r²SCAN gives iridium-193 Mössbauer spectra of Ni2IrZnB (P4/mmm) a Mössbauer quadrupole splitting of iridium of -4.23 mm/s, a principal component of the electric field gradient at the iridium site of -27.4 ×10²¹ V/m² and a ηQ(Ir) of 0.00.
HSE06 gives Cu on In's site in amorphous InGaZnO4 (remark: this method failed its lab check; a learned potential made the glass) a site-to-site standard deviation of the ε(0/-1) transition level relative to the valence band maximum of 0.30 eV.
HSE06 + SOC gives n-type conduction in K2SO3 (P-3m1) a thermopower at 900 K for a doping level of 1e+18 cm⁻³ of -792 uV/K, a thermopower at 900 K for a doping level of 1e+19 cm⁻³ of -594 uV/K, a thermopower at 900 K for a doping level of 1e+20 cm⁻³ of -395 uV/K and a thermopower at 900 K for a doping level of 1e+21 cm⁻³ of -198 uV/K.
r²SCAN+rVV10 with HSE06 band edges predicts that Mo on the vanadium site in V2O5 (Cmcm) (remark: further charges may be stable) has a (+/0) thermodynamic transition level above the valence band edge of 2.85 eV and a (+/0) thermodynamic transition level below the conduction band edge of 0.85 eV.
r²SCAN predicts that Hf2Fe3Pt (P63/mmc) has a principal component of the electric field gradient at the platinum site of 3.81 ×10²¹ V/m² and a ηQ(Pt) of 0.00.
r²SCAN predicts that SrMg2Au2In (P-3m1) has a principal component of the electric field gradient at the gold site of 7.66 ×10²¹ V/m², a ηQ(Au) of 0.00, an unsigned quadrupole coupling constant (QCC) of Au of 101 MHz and a highest pure quadrupole resonance frequency of gold of 50.7 MHz.
r²SCAN+rVV10 gives antimony-121 Mössbauer spectra of BaSbI (Cmcm) a ηQ(Sb) of 0.03.
r²SCAN + SOC gives FePd6Al (Cmmm) a magnetic anisotropy constant K of 0.018 MJ/m³ and a magnetic anisotropy energy (MAE) of 0.013 meV per magnetic atom.